crystal, space group, system, functional, electronic density of states near the Fermi level (within about 0.4 eV) [states/eV per atom]
tetragonal Ir2ZnGa, "P4/mmm, No. 123", "neutral Zn on the Ga site (ZnGa), 32-atom cell", vdW-DF3-opt2, 0.335
hexagonal Pt2B, "P6_3/mmc, No. 194", "Ni dopant on a Pt site (NiPt), 1 in 16", GGA-PBEsol, 0.500